Computed values

Cl₆K₂S (space group C2/m, monoclinic), (001) facet, 11.1 Å film | DFT-HSE06 | theoretical bandgap: 3.12 eV
S₂Se₃Sn₄ (space group Cm, monoclinic) | DFT-r2SCAN | volume: 26.5 A^3/atom
Al₂As₂InSb (space group P3m1, trigonal), tin atom occupying an arsenic lattice site (site 3 of 4), 1 in 12 | PET-OMat-S+D3(BJ) (machine-learned potential) | substitution energy: 1.64 eV
magnesium zirconate (space group R3̄, rhombohedral) | rigid-ion Morse (force field) | volume: 12.0 A^3/atom